{"formula": "a free-standing (-111) film of 2 cation layers cut from monoclinic (P21/c) ZrO2", "case": "with 4 H2O taken up on each face per 44 Å² cell", "xc": "HSE06 on r2SCAN+rVV10 geometries", "remark": "this method missed its lab check; some molecules are loosely bound and turn easily; sensitive to the arrangement of H; the k-mesh can miss a band edge", "ionization energy (IE) from the bulk VBM to the mean vacuum level of the two faces [eV]": 6.23}
{"formula": "free-standing (011) slab of polar orthorhombic (Pca21) Hf₀.₅Zr₀.₅O₂ with 8 cation layers", "case": "polar axis c, Hf and Zr in alternate planes, in-plane lattice relaxed, with areas as cut, with 1 × (OH⁻ added on the positive face and H⁺ added on the negative face) per 37 Å² cell", "xc": "r2SCAN+rVV10", "remark": "the same calculation in HSE06 missed its lab check; sensitive to the arrangement of H; the k-mesh can miss a band edge", "depth of the bulk valence band maximum below the vacuum level of the positive polar face [eV]": 7.31, "bulk-based ionization potential (IP) of the negative polar face [eV]": 6.31}
{"formula": "a free-standing (100) film of 6 cation layers cut from antipolar orthorhombic (Pbca) HfO2", "case": "indexed on a 10.0 × 5.2 × 5.0 Å cell, at +3% biaxial strain, bare", "xc": "one-shot HSE06 on r2SCAN+rVV10 orbitals and geometries", "remark": "not checked against measurements; it may have no barrier to the lower form; only metastable; the k-mesh can miss a band edge", "two-surface average ionization energy (IE) [eV]": 8.19, "E_ea averaged over the two sides [eV]": 2.86, "theoretical band gap (counting any surface states) [eV]": 5.33}